compound & space group & functional & plasma frequency ω$_{p}$ [eV] & Fermi velocity v$_{F}$ (rms) [×10⁵ m/s] & electrical resistivity times electron MFP [×10⁻¹⁶ Ω m²] & lowest plasma frequency ω$_{p}$ [eV] & ħω_p (max) [eV] & figure of merit ρλ along the optimal transport axis [×10⁻¹⁶ Ω m²] \\
\hline
In$_{3}$Mg$_{4}$ & Immm & r²SCAN & 8.03 & 12.4 & 10.0 & 7.49 & 8.53 & 9.38 \\